DFT results

| crystal | symmetry | case | functional | remark | result |
|---|---|---|---|---|---|
| fluorinated m-HfO2(001) (7.6 bridging F nm⁻²), further modified with 0.9 nm⁻² of O each replaced by 2 F | - | recoil ejection of HfF from the surface, HfF kicked as a whole normal to and out of the surface, 3 Hf-O and 3 Hf-F bonds to the surface, Hf lying 1.70 Å below the top atom, 1.06 nm² lateral cell, 0 K | r2SCAN molecular dynamics | not checked against measurements | outward kinetic energy left to the HfF4 once it has escaped (estimated after a recoil of 16.59 eV) 3.41 eV; outward kinetic energy left to the HfF4 once it has escaped (estimated after a recoil of 17.77 eV) 4.88 eV; outward kinetic energy left to the HfF4 once it has escaped (estimated after a recoil of 29.61 eV) 17.05 eV |
| the reaction HCHO* → CH2* + O* on Mo(110) precovered with 2.3 acac per nm² | - | 1.75 nm² cell, acac: acetylacetonate | harmonic transition-state theory on r2SCAN+rVV10//rev-vdW-DF2 | the same calculation in rev-vdW-DF2 missed its lab check on clean surfaces' barriers; the layer has a lower arrangement that the search missed | log10 of the forward rate constant in s⁻¹ (200 °C) 7.8; log10 of the forward rate constant in s⁻¹ (300 °C) 8.7; log10 of the forward rate constant in s⁻¹ (400 °C) 9.4 |
| the gas-phase protolysis Si(NH2)3(OCH3) + NH3 → Si(NH2)4 + CH3OH | - | - | ωB97X-D3(BJ) | - | Si-O distance (reacting bond in the first reactant) 1.65 Å; Si-O Mayer bond order (reacting bond in the first reactant) 1.14; Hirshfeld charge on the Si in the first reactant 0.49 e; H-N distance (reacting bond in the second reactant) 1.01 Å; H-N Mayer bond order (reacting bond in the second reactant) 1.00 |
| zirconium mononitride | Fm-3m, cubic | one Br atom captured by the N monovacancy, Br with 6 Zr and 12 N neighbors, including N vacancy formation, chemical potentials from gaseous Br2 for Br and the pure element for N | PBEsol on rescaled r2SCAN geometries | not checked against measurements | solution energy (without zero-point energy) 6.11 eV; solution energy (with zero-point energy from r2SCAN) 6.15 eV |
| (111) face of bare nickel | - | ordered monolayer of the carboxylic acid C7H5F9O2 (R-COOH → RCOO* + ½ H2, R = 1H,1H,2H,2H-perfluorohexyl), surface density 3.21 molecules per nm², 1 in each cell | rev-vdW-DF2 | - | number of gauche bonds in the tails 0 per cell; mean number of bonds to the surface 2 per molecule; mean bond length from the molecule's O to the surface's Ni 1.94 Å |
| GeS2 in the amorphous state | - | reaction Ge-S + HBr → Ge-Br + H-S of one molecule with one Ge-S bond, single reaction site picked for a low TS: breaking bond 2.35 Å, first shell of attacked Ge 2 S, first shell of leaving S 2 Ge, angle at leaving atom 83° | r2SCAN on r2SCAN+rVV10 geometries | the same calculation in r2SCAN+rVV10 missed its lab check on reaction energies; a learned potential made the glass | reaction energy (from the free gas and the empty glass, negative if favourable) -0.57 eV |
| product complex of the gas-phase ligand exchange ScCp2Cl + GeH4 → ScHCp2 + GeH3Cl | - | multiplicity: singlet | PW6B95-D3(BJ)//ωB97X-D3(BJ) | not checked against measurements | enthalpy at 298 K relative to the separated reactants 83.8 kJ/mol |
| V_O near the Si4O5N2/Si(001) interface | - | distance from interface 1 into the amorphous Si4O5N2: 1.5 Å | HSE06 | one site in one model; shallow levels aren't counted | stable charge across the gap of Si 0.00 e |